We ran harmonic transition-state theory on RPBE//rev-vdW-DF2 on the splitting of surface-bound CHCHCHCHCH into surface-bound CHCHCHCCH and one hydrogen adatom on the nickel/silicon-terminated (010) face of NiSi (b the shortest axis, c the longest) and found that its log10 of the reverse rate coefficient in s⁻¹ per surface site at 300 °C, for unit coverages of the reacting species is 2.9.
We ran r2SCAN+rVV10 on polar orthorhombic (Pca21) ZrO2 with Y on 6.25% of the cation sites and compensating vacancies on 1.56% of the O sites ((001) film at +2% biaxial strain, one quasi-random Zr30Y2O63 cell, single domain, axis 1 the long one and 3 along the polarization as counted from fluorite) (remark: not checked against measurements) and found that its elastic tensor component C<sub>11</sub> is 246 GPa, its elastic tensor component C<sub>22</sub> is 347 GPa, its elastic tensor component C<sub>33</sub> is 336 GPa, its elastic tensor component C<sub>23</sub> is 106 GPa, its elastic tensor component C<sub>13</sub> is 74 GPa and its elastic tensor component C<sub>12</sub> is 76 GPa.